First-principles data

formula	symmetry	method	mean separation ⟨d⟩ between sulfur and its 5 closest neighbors [Å]
Pb₄CdS₂Te₃	Cm	DFT (r2SCAN)	2.962
ordered Zr₃Se₁.₅S₀.₅	Amm2	DFT (r2SCAN)	2.660
ordered Nb₃Se₀.₅S₁.₅	Amm2	r2SCAN+D3(BJ)	2.559
ordered GeMgS₁.₅Te₀.₅	Cm	hybrid DFT (HSE06)	2.657
Ta6TeS3	Amm2	r2SCAN+D3(BJ)	2.566